Calculated properties

We ran HSE06@PBE on Ga2AlP3 in Imm2 and found that its calculated E$_{gap}$ is 2.4 eV.
When a two-dimensional crystal of Ge2 S1 Se1 is calculated with DFT (LDA), the E$_{vac}$ − E$_{CBM}$ is 3.5 eV.